Calculated properties

F vacancy in SrCaMg2F8 [I-4] was studied in DD-RSH-CAM (remark: From another starting structure this defect rearranged the whole cell, so a lower form exists, its energies are upper limits, and its levels may be wrong), where its trap level Et − Ev (0/+1) equals 10.76 eV, its trap depth Ec − Et (0/+1) equals 2.71 eV, its trap level Et − Ev (-1/0) equals 10.80 eV and its trap depth Ec − Et (-1/0) equals 2.68 eV.